Calculated properties

We ran rVV10 on monoclinic SiSBr₂ (space group C2/m) and found that its average first-shell bond length around the S site is 2.084 angstrom.
When monoclinic BiSbS₃ (space group C2/m) is calculated with r2SCAN+D3(BJ), the average first-shell bond length around the S site is 2.588 angstrom.